DFT results

| compound | case | method | remark | initial-state Ga 1s binding-energy shift (relative to its element's mean in the defect-free film) [eV] | initial-state Ga 1s binding-energy shift (relative to the same atom without the defect) [eV] |
|---|---|---|---|---|---|
| a-InGaZnO$_{4}$ (low density, 5.53 g/cc) | Ga atom (neighbours O at 1.83, 1.93, 2.10 and 2.13 Å; H at 1.63 Å; nearest metal Zn at 2.79 Å; 1.63 Å from the defect) at an O vacancy holding two H (charge 0; as two H on metals; the missing O was bonded to 2 In, 1 Ga and 1 Zn; nearest metals Ga at 1.7 Å, Zn at 2.1 Å, In at 2.5 Å, In at 2.8 Å and Ga at 2.9 Å) | DFT (r2SCAN) | not checked against measurements; a learned potential made the glass; with the core hole its sign may differ | 0.07 | -0.25 |